When PbAgO2 (P4/mmm) is calculated with r2SCAN, the formation energy from the elements is -0.60 eV atom⁻¹.